First-principles data

Task: estimate the PBE result for Zintl phase sodium thallide (remark: without LO-TO splitting).
Answer: maximum zone-center phonon frequency (no LO-TO splitting) 141 cm⁻¹

Q: What does GFN1-xTB (tight binding) give for Ge3Si (C2/m) (ε_biax = -1.6% in the (100) plane)?
A: The minimum optical phonon frequency ω_min at the Γ point (imaginary modes negative) is 61.67 cm⁻¹.

Task: estimate the WC result for CuIn (P4/mmm).
Answer: calculated energy band gap 0.0 eV

Q: What does LDA give for Bi3Sb (Pm)?
A: The calculated energy band gap is 0.0 eV.

Task: estimate the r²SCAN+D3(BJ)-ATM result for AsTaBr8 (P2/m) (keeping the SbTaBr8 lattice).
Answer: calculated energy band gap 0.7 eV

Q: What does LDA give for GaGe2InTe5 (P3m1)?
A: The ΔHf is -0.2 eV per atom.

Q: What does PBEsol give for Ni3Pd3CoMn (P-4m2)?
A: The electronic density of states near the Fermi level (within about 0.2 eV) is 1.086 states/eV per atom, the spin polarization near the Fermi level is -67.96 % and the maximum local spin moment is 3.481 μ_B.

Task: estimate the r2SCAN result for In2RuLi (Fm-3m) (ε_biax = +4.5% in the (110) plane).
Answer: electronic density of states near the Fermi level (within about 0.2 eV) 0.498 states/eV per atom and Fermi-surface average of vF 6.410 10⁵ m/s

Task: estimate the PBEsol result for LaLuO3 (lanthanum lutetium oxide) (P3m1) (ε_biax = +2% in the (0001) plane).
Answer: relative change in the (0001) interplanar spacing -2.341 %

Q: What does PET-OMAD-S (machine-learned potential) give for Ga3BP3Sb (Pmm2)?
A: The minimum optical phonon frequency ω_min at the Γ point (imaginary modes negative) is 63.69 cm⁻¹.

Task: estimate the LDA result for TiNiCu (I4mm) (+2% uniaxial strain along [110]).
Answer: average volume per atom 12 A^3/atom

Q: What does LDA give for an atomically thin sheet of Bi2SnTe4?
A: The EA is 4.7 eV.